Simulation summary

formula	space group	method	V/N [Å3/atom]
C<sub>23</sub>H<sub>34</sub>O<sub>3</sub>	P1, #1	r²SCAN+rVV10	8